DFT results

NbAu3 (No. 139) by r2SCAN+rVV10 -> cell volume per atom 17.2 Å^3/atom
Tb2CTe(10-11) (No. 194) by r2SCAN meta-GGA -> γ_surf 0.98 J/m²
MgZnGe2As4 (No. 82) by DD-r2SCANH with spin-orbit coupling -> excess of the smallest direct bandgap over the fundamental bandgap at the DD-r2SCANH level 0.00 eV
betaII-Li2ZnSiO4 by r2SCAN meta-GGA -> formation energy per atom -2.50 eV/atom
Ti3Co2Ga3 (No. 189) by r2SCAN meta-GGA -> cell volume per atom 14.2 Å^3/atom
Y3As2Se (No. 71) by DFT (PBEsol) -> logarithmic average phonon frequency ω_log 18.6 meV, λ⟨ω²⟩ 88 meV²
Ca5Sn2As6 (No. 55) by Boltzmann equation in r2SCAN+rVV10 -> Wigner coherence term as a fraction of the total lattice thermal conductivity at 300 K (r2SCAN, Boltzmann transport) 16.32 %, ratio of maximum to minimum directional lattice thermal conductivity at 300 K from the Boltzmann transport equation with the r2SCAN functional 2.56, lattice contribution to the thermal conductivity along the least conducting axis at 300 K, calculated by solving the BTE with the r²SCAN functional 0.81 W/m-K, mean ratio of phonon line width to phonon frequency at 300 K (DFT-BTE, r2SCAN) 2.56 %, average lattice thermal conductivity at 300 K (r2SCAN+rVV10) 1.3 W/m-K
ThSiO4 (No. 141) by DD-RSH-CAM with spin-orbit coupling -> calculated band gap E_g 8.72 eV